{"compound": "Ba2Au", "space_group": "Fd-3m", "method": "SevenNet-0 (machine-learned potential)", "G_VRH [GPa]": 5.03, "Young's modulus (Voigt–Reuss–Hill average) [GPa]": 13.61, "second-order elastic constant C11 [GPa]": 19.16, "second-order elastic constant C12 [GPa]": 13.44, "second-order elastic constant C44 [GPa]": 7.35, "ν (Hill average)": 0.352}
{"compound": "Sr3SnGe2F18", "space_group": "R32", "method": "SevenNet-l3i5+D3(BJ) (machine-learned potential)", "G_VRH [GPa]": 8.08, "Young's modulus (Voigt–Reuss–Hill average) [GPa]": 22.60, "highest Γ-point phonon frequency of the simulation cell [cm-1]": 595.9, "mixing energy relative to SrSnF6 and SrGeF6 in the P312 structure [meV/atom]": -0.532, "ν (Hill average)": 0.398, "polycrystalline longitudinal sound velocity [km/s]": 3.565}
{"compound": "Mn8Co4SiGe3", "space_group": "P-43m", "method": "PET-OMat-S (machine-learned potential)", "G_VRH [GPa]": 95.80, "Young's modulus (Voigt–Reuss–Hill average) [GPa]": 249.0, "highest Γ-point phonon frequency of the simulation cell [cm-1]": 333.7, "mixing energy relative to Mn2CoGe and Mn2CoSi in the F-43m structure [meV/atom]": 2.221, "ν (Hill average)": 0.299, "polycrystalline longitudinal sound velocity [km/s]": 6.381}
{"compound": "U2SO3Cl4", "space_group": "R3m", "method": "HSE06+D3(BJ)", "G_VRH [GPa]": 17.57, "Young's modulus (Voigt–Reuss–Hill average) [GPa]": 43.25, "highest Γ-point phonon frequency of the simulation cell [cm-1]": 1066, "ν (Hill average)": 0.231}
{"compound": "Ca3Ag3PSb2", "space_group": "P-62m", "method": "PBEsol", "G_VRH [GPa]": 36.86, "Young's modulus (Voigt–Reuss–Hill average) [GPa]": 92.51, "second-order elastic constant C11 [GPa]": 112.3, "second-order elastic constant C12 [GPa]": 41.77, "second-order elastic constant C13 [GPa]": 37.84, "second-order elastic constant C33 [GPa]": 106.6}
{"compound": "Cs3InF4", "space_group": "R3m", "method": "PBEsol", "G_VRH [GPa]": 8.83, "Young's modulus (Voigt–Reuss–Hill average) [GPa]": 23.25, "second-order elastic constant C11 [GPa]": 33.19, "second-order elastic constant C12 [GPa]": 16.23, "second-order elastic constant C13 [GPa]": 15.38, "second-order elastic constant C33 [GPa]": 30.12}
{"compound": "Co2NiAl3", "space_group": "P3m1", "method": "EAM (force field)", "G_VRH [GPa]": 72.62, "Young's modulus (Voigt–Reuss–Hill average) [GPa]": 189.9, "second-order elastic constant C11 [GPa]": 215.6, "second-order elastic constant C12 [GPa]": 123.1, "second-order elastic constant C13 [GPa]": 118.9, "second-order elastic constant C33 [GPa]": 359.5}
{"compound": "Ag3Al5", "space_group": "P4/mmm", "method": "PET-OMat-S (machine-learned potential)", "G_VRH [GPa]": 23.26, "Young's modulus (Voigt–Reuss–Hill average) [GPa]": 63.71, "second-order elastic constant C11 [GPa]": 119.6, "second-order elastic constant C12 [GPa]": 57.49, "second-order elastic constant C13 [GPa]": 65.89, "second-order elastic constant C33 [GPa]": 115.0}
{"compound": "TaNb5", "space_group": "F-43m", "method": "MACE-MPA-0 (machine-learned potential)", "G_VRH [GPa]": 40.56, "Young's modulus (Voigt–Reuss–Hill average) [GPa]": 113.2, "highest Γ-point phonon frequency of the simulation cell [cm-1]": 254.4, "mixing enthalpy (reference states: Nb and Ta, both in space group Fd-3m) [meV/atom]": -8.395, "ν (Hill average)": 0.396, "polycrystalline longitudinal sound velocity [km/s]": 4.981}
{"compound": "RbYTl2I6", "space_group": "R3", "method": "PET-MAD-S 1.6 (machine-learned potential)", "G_VRH [GPa]": 2.12, "Young's modulus (Voigt–Reuss–Hill average) [GPa]": 5.96, "second-order elastic constant C11 [GPa]": 14.87, "second-order elastic constant C12 [GPa]": 12.56, "second-order elastic constant C13 [GPa]": 8.64, "second-order elastic constant C33 [GPa]": 10.49}
{"compound": "Fe8Zn", "space_group": "I4/mmm", "method": "PET-OMat-S (machine-learned potential)", "G_VRH [GPa]": 60.39, "Young's modulus (Voigt–Reuss–Hill average) [GPa]": 154.7, "second-order elastic constant C11 [GPa]": 165.5, "second-order elastic constant C12 [GPa]": 100.8, "second-order elastic constant C13 [GPa]": 90.88, "second-order elastic constant C33 [GPa]": 163.1}
{"compound": "Ba4SO3", "space_group": "P-43m", "method": "r2SCAN", "G_VRH [GPa]": 4.23, "Young's modulus (Voigt–Reuss–Hill average) [GPa]": 12.29, "highest Γ-point phonon frequency of the simulation cell [cm-1]": 349.5, "mixing energy relative to BaO and BaS in the F-43m structure [meV/atom]": 50.14, "ν (Hill average)": 0.455, "polycrystalline longitudinal sound velocity [km/s]": 3.379}
{"compound": "Sc6IrRh3Cu2", "space_group": "Cm", "method": "SevenNet-0 (machine-learned potential)", "G_VRH [GPa]": 20.31, "Young's modulus (Voigt–Reuss–Hill average) [GPa]": 57.79, "highest Γ-point phonon frequency of the simulation cell [cm-1]": 200.8, "mixing energy relative to Sc3Ir2Cu and Sc3Rh2Cu in the Cmmm structure [meV/atom]": -5.518, "ν (Hill average)": 0.423, "polycrystalline longitudinal sound velocity [km/s]": 4.581}
{"compound": "Ti4MnTe4", "space_group": "I4/m", "method": "MACE-MPA-0 (machine-learned potential)", "G_VRH [GPa]": 21.37, "Young's modulus (Voigt–Reuss–Hill average) [GPa]": 57.00, "second-order elastic constant C11 [GPa]": 76.34, "second-order elastic constant C12 [GPa]": 59.00, "second-order elastic constant C13 [GPa]": 41.60, "second-order elastic constant C33 [GPa]": 78.35}
{"compound": "Li2BaP2", "space_group": "Fmmm", "method": "PBEsol", "G_VRH [GPa]": 42.16, "Young's modulus (Voigt–Reuss–Hill average) [GPa]": 97.47, "ν (Hill average)": 0.156, "polycrystalline longitudinal sound velocity [km/s]": 5.343, "polycrystalline shear wave velocity [km/s]": 3.412, "Θ_D (elastic) [K]": 414.4}
{"compound": "IrPt2AgO6", "space_group": "R3", "method": "PBEsol", "G_VRH [GPa]": 20.93, "Young's modulus (Voigt–Reuss–Hill average) [GPa]": 60.32, "second-order elastic constant C11 [GPa]": 274.3, "second-order elastic constant C12 [GPa]": 193.3, "second-order elastic constant C13 [GPa]": 150.1, "second-order elastic constant C33 [GPa]": 153.1}